Calculated properties

ordered NaCl0.6I0.4 (space group C2/m), (100) slab, t_film = 18.4 Å by HSE06@PBE → electron affinity χ 2.76 eV